Simulation summary

tetragonal LiFeS2 (I-42d) (transition: Néel) was studied in r²SCAN fit to orders, mean field, where its mean-field Néel temperature T_N from energy mapping equals 1907 K.
Within r²SCAN fit to orders, mean field, orthorhombic Na2CoO3 (Cmc2_1) (transition: Néel) is found to have a mean-field Néel temperature T_N from energy mapping of 1351 K.
Within r²SCAN+U fit to orders, mean field, rhombohedral TiVO3 (R3c) (transition: Néel) is found to have a mean-field Néel temperature T_N from energy mapping of 242 K.
Within r²SCAN fit to orders, mean field, BaNi2(PO4)2 (R-3) (transition: Néel) is found to have a mean-field Néel temperature T_N from energy mapping of 35 K.
Within r²SCAN+rVV10 fit to orders, mean field, Ca3Fe2O5Br2 (I4/mmm) (transition: Néel) is found to have a mean-field Néel temperature T_N from energy mapping of 1468 K.
Within r²SCAN+U fit to orders, mean field, orthorhombic CsFe2F7 (Pmc2_1) (transition: Néel) is found to have a mean-field Néel temperature T_N from energy mapping of 475 K.
Within r²SCAN+U+rVV10 fit to orders, mean field, monoclinic Mn3Fe2O6 (C2/m) (transition: Néel) is found to have a mean-field Néel temperature T_N from energy mapping of 585 K.
cubic CoRh2Se4 (Fd-3m) (transition: Néel) was studied in r²SCAN fit to orders, where its mean-field Néel temperature T_N from energy mapping equals 459 K, its Curie–Weiss temperature Θ_CW from exchange parameters fitted to magnetic orderings equals -576 K, its spin-wave bandwidth (total-energy mapping method) equals 77 meV and its magnon velocity from energy mapping equals 41.5 km s⁻¹.